DFT results

According to r2SCAN molecular dynamics, the recoil ejection of HfCl from the surface of Cl-substituted a-HfO2 that started with 6.7 OH per nm², with 5.0 Cl per nm² replacing OH (kick away from the surface along its normal, on HfCl as a whole, 3 Hf-O and 2 Hf-Cl anchoring bonds, Hf 2.36 Å below the topmost atom, 1.19 nm² cell, 0 K) (remark: not checked against measurements; may be off, as the trajectory didn't conserve energy well; a learned potential made the glass) has an estimated outward translational kinetic energy of emitted HfClO(OH) far from the surface, given a recoil of 13.25 eV of 0.42 eV.